Q: What does r2SCAN give for a substitutionally disordered alloy of CuAl0.875Ga0.125S2 (space group I-42d, no. 122)?
A: The mixing enthalpy is 0.3 meV per atom, the solid-solution interaction parameter W is 0.011 eV per shared site, the density is 3.61 g/cm^3 and the deviation from Vegard's law, (V − V_Vegard)/V_Vegard is 0.0 %.

Q: What does r2SCAN give for ordered CuAlSe1.5S0.5(20-1) surface (space group C2, no. 5) (outermost layer Cu, subsurface S, from the bulk band edges)?
A: The conduction band minimum below the vacuum level is 3.60 eV.